First-principles data

crystal & symmetry & case & theory & remark & result \\
\hline
a-SiO$_2$ with a surface OH coverage of 4.1 per nm² & - & reaction Mo(cht)(CO)3 → Mo(cht)(CO)2* + CO (Mo(cht)(CO)3 = tricarbonyl(cycloheptatriene)molybdenum) at a full inhibitor layer of (dimethylamino)trimethylsilane (bound by SiMe3(NMe2) + H* → SiC3H9* + C2H7N; 2.8 per nm²), less one molecule per cell,, in-plane cell area 1.45 nm² & HSE06-D3(BJ)//r²SCAN+rVV10 & not checked against measurements; from a constrained structure, not a true saddle; one patch of a glass that a learned potential made; the slab has a lower form & saddle-point energy relative to the isolated reactants 1.24 eV; energy barrier with respect to the adsorbed state 2.07 eV; transition-state destabilization by the inhibitor (positive if raised), inhibited minus uninhibited surface at their respective best sites 0.67 eV \\
amorphous In-Ga-Zn oxide (In:Ga:Zn = 10:1:1) & - & O atom (bonded to 3 In and 1 Ga at 1.85 to 2.23 Å), defect-free, quenched sample 4 & LAK on r²SCAN geometries & such values missed their lab check; a learned potential made the glass & ¹⁷O quadrupole coupling C_Q (eQV_zz/h) 1.96 MHz \\
the gas-phase reaction GeMe3(SMe) → GeMe3 + SMe & - & - & r²SCAN-D4//PBE0-D3(BJ) & not checked against measurements & bond strength as the dissociation enthalpy at T = 298 K 313.6 kJ mol⁻¹ \\
amorphous InGaZnO4 (cooled at 3 K/ps) & - & In atom (with a share of the trapped electrons; neighbours O at 2.09, 2.18, 2.23 and 2.28 Å; nearest metal Zn at 2.81 Å; 1.86 Å from the defect) at an O vacancy (charge 0; the missing O was bonded to 2 In and 1 Zn; nearest metals Zn at 1.6 Å, In at 1.9 Å, In at 1.9 Å, Ga at 3.3 Å and Zn at 3.6 Å) & HSE06 on r²SCAN geometries & such values missed their lab check, which had only other elements; a learned potential made the glass & ¹¹⁵In quadrupolar coupling constant C_Q 140 MHz; quadrupole asymmetry parameter η 0.83 \\
amorphous In-Ga-Zn oxide (In:Ga:Zn = 4:2:3) & - & Ga atom (bonded to 5 O; 3.55 Å from the defect) at an O vacancy (charge +2; the missing O was bonded to 2 In and 2 Ga; nearest metals Ga at 2.3 Å, In at 2.3 Å, Ga at 2.6 Å, In at 2.6 Å and In at 3.4 Å) & LAK on r²SCAN geometries & such values missed their lab check; a learned potential made the glass & ⁷¹Ga C_Q -21.8 MHz \\
gaseous Se(OMe) & - & name: methoxoselenium & ωB97M-V//ωB97X-D3(BJ) & - & Se 4p component of the MO emptied upon vertical ionization 92 %; O 2p component of the MO emptied upon vertical ionization 5 %; r$_{rms}$ of the orbital vacated on vertical ionisation 1.4 angstrom \\
gas-phase dissociative electron attachment e⁻ + GaMe2(OiPr) → GaMe2 + OiPr⁻ & - & - & CCSD(T)//ωB97X-D3(BJ) & not checked against measurements & E$_{th}$ (thermochemical, 0 K) 2.49 eV \\
amorphous oxide with a metal composition of In:Ga:Zn = 1:1:2 & - & O atom (bonded to 2 In and 2 Zn at 1.91 to 2.20 Å), pristine structure from quench run 3 & LAK on r²SCAN geometries & such values missed their lab check; a learned potential made the glass; the sign means little, as η is near 1 & ¹⁷O quadrupole coupling C_Q (eQV_zz/h) -1.76 MHz \\
diamond-cubic germanium & - & niobium at a substitutional site, M$_{tot}$ = 1 μ_B at q = 0, M$_{tot}$ = 2 μ_B at q = -1 & DD-r²SCAN & - & acceptor ionization energy (0/-1) 0.08 eV; (0/-1) acceptor level below the conduction band 0.62 eV \\
β-Si3N4(0001) with 6.0 OH and 6.0 NH per nm² & - & etch step (*N)SiF3 + HF(g) + H2O(g) → *NH + H2O(g) + SiF4(g) (HF breaking the last Si-N back bond, with H2O as the proton's relay; once the site has reacted with 2 HF), 1.50 nm² cell & r²SCAN+rVV10 & one edge is a state of the slab's back; the surface is metastable, as it has a lower form & calculated band gap of the thin slab before the reaction step, including surface states 4.61 eV; calculated electronic gap of the thin product slab (surface states included, no gas-phase products present) 4.64 eV \\
the reaction CH2NCH* → CHNCH* + H* on Si-terminated tetragonal MoSi2(112) & - & - & RPBE//rev-vdW-DF2 & not checked against measurements; the surface itself rearranges & reaction energy at infinite separation of the adsorbed species 0.52 eV \\
wurtzite zinc oxide & - & cobalt interstitial & HSE06 & - & d$_{min}$(Co–O), q = +2 2.01 angstrom; d$_{min}$(Co–O), q = +1 1.79 angstrom \\
pseudomorphic Rh film on Ir(100) & - & 1 ML & r²SCAN+rVV10 & - & work function Φ 5.12 eV; d$_{min}$(first layer–Ir_sub) 2.63 angstrom; QTAIM (Bader) charge per atom of the first layer -0.01 e; magnitude of the Hirshfeld spin population N↑ − N↓ per atom in the top layer 0.00 Bohr magnetons; d-band center (ε$_d$) of the topmost layer relative to E$_F$ -1.86 eV \\
gas-phase ion-pair dissociation e⁻ + (COF)$_2$ → OCFCO⁺ + F⁻ + e⁻ & - & parent molecule: oxalyl fluoride & r²SCAN-D4//ωB97X-D3(BJ) & not checked against measurements & E$_{th}$ (thermochemical, 0 K) 10.54 eV \\
zinc-blende GeSi & - & sodium on the silicon site & DD-RSH-CAM & not converged with the cell's size & (+1/0) donor level above the valence band 0.32 eV; donor ionization energy (+1/0) 0.68 eV; (0/-2) transition level above the valence band 0.70 eV; (0/-2) transition level below the conduction band 0.31 eV \\
Ga,Sc-codoped polar orthorhombic (Pca2_1) ZrO$_2$ with Ga on 3.12% and Sc on 3.12% of the cation sites and compensating vacancies on 1.56% of the O sites & - & no applied stress, Zr$_{30}$GaScO$_{63}$ quasirandom supercell (one configuration), homogeneous reversal via polar-spacer layer interchange & r²SCAN+rVV10 & this method missed its lab check; real films switch at far lower fields & intrinsic coercive field for forward switching, from the steepest slope of the energy path 6.8 MV/cm; intrinsic coercive field from max. dE/dP along the path, backward switching 5.5 MV/cm \\
YAG (YAG) & - & ruthenium on the aluminum site, lattice site of multiplicity 16 and Wyckoff letter a, bonded to 6 O, bond lengths averaging 1.92 Å & r2SCAN & the spin is unsure & number of unpaired electrons in the +2 charge state 3; number of unpaired electrons in the +1 charge state 2; number of unpaired electrons in the 0 charge state 1; number of unpaired electrons in the -1 charge state 0.0; μ_Ru in the PAW sphere at defect charge state q = +2 2.14 Bohr magnetons; μ_Ru in the PAW sphere at defect charge state q = +1 1.57 Bohr magnetons \\
missing O atom near the interface of amorphous Al$_2$O$_3$ with amorphous InGa$_3$Zn$_2$O$_8$ & - & 1.7 Å into the amorphous InGa3Zn2O8 from interface 2, total charge +1, reaction: H in the O vacancy → the vacancy + H on a nearby anion & HSE06 & one path at one site in one model; an end point may not be fully relaxed; not checked against measurements & forward reaction barrier 1.75 eV \\
atomic H coadsorbed with a pre-existing Ru adlayer (22.3 atoms nm⁻²) on Al-terminated RuAl(100) & - & slab cell with a surface area of 1.07 nm² & RPBE//rev-vdW-DF2 & the same calculation in rev-vdW-DF2 missed its lab check on clean surfaces; the surface itself rearranges; the layer rearranges into a lower form than its reference; the layer is metastable & formation energy relative to H$_2$(g) -0.26 eV; ΔΔE_ads vs. clean surface (positive = weaker binding) -0.10 eV \\
tetragonal (P42/nmc) Hf$_{0.5}$Zr$_{0.5}$O$_2$ doped with 6.25 at.% Ti (cation basis) & - & lattice-matched to the polar phase's (001) plane under -2% biaxial strain, own minimum-energy orientation, cation disorder from a single Hf$_{15}$Zr$_{15}$Ti$_2$O$_{64}$ SQS & r²SCAN+rVV10 & not checked against measurements & calculated band gap E$_g$ (counting any defect levels) 3.83 eV \\
the aqueous reaction HF + SiH2(OH)(AsH2) → SiH2F(OH) + AsH3 & - & undissociated molecules at 1 mol/L in pure water, no explicit solvent & PBE0-D3(BJ)/SMD//B3LYP-D4 & checked against only a few measurements; the continuum hydrates HF too weakly & Gibbs free energy change for the reaction at 25 °C -99.7 kJ mol⁻¹ \\
pristine (-111) facet of m-ZrO$_2$ & - & surface Zr atom (bonded to 6 O, and to F of the adsorbate; 1.3 Å below the adsorbate-free surface's top heavy atom) beside reacted HF (split into F (on Zr) and H (on O)), adsorbed at an areal density of 0.75/nm² & r²SCAN ΔSCF on r²SCAN+rVV10 geometries & its lab check passed, but had no case like this; other products may be lower; less sure for a transition metal in a compound & Zr 3d5/2 relative binding energy (substrate line set to zero) 0.14 eV; initial-state contribution to the Zr 3d5/2 core-level shift relative to the substrate peak -0.03 eV; final-state contribution to the Zr 3d5/2 core-level shift relative to the substrate peak 0.17 eV \\
substitutional N at the O site in a-InGaZnO with In:Ga:Zn = 1:1:4 & - & O site originally coordinated by three Zn at 1.91, 1.95 and 1.96 Å and one In at 2.18 Å & DD-PBE0 & a learned potential made the glass; not checked against measurements, and a related check on crystals missed; one site in one model & (+1/-1) transition level below the conduction band 1.22 eV; (+1/-1) transition level above the valence band 2.07 eV \\
monoclinic hafnium oxide & P2$_1$/c & nitrogen interstitial complexed with fluorine on the oxygen site, lowest-energy configuration for each charge state & r2SCAN & the pair may not be bound; the supercell may bias an open shell's anisotropy; not checked against measurements & biaxial strain coefficient of the formation energy ((001) plane, tensile strain positive) in charge state +3, Fermi energy at the valence-band maximum -86 meV/%; linear coefficient of E$_f$(ε) for uniaxial stress in the [100] direction, ε > 0 in tension, charge state +3, ε$_F$ at the VBM 32 meV/% \\